Calculated properties

Formula & Symmetry & Functional & Mean distance from Sn to its 4 nearest neighbours [Å] \\
\hline
Sn3Ge & C2/m & r²SCAN & 2.782 \\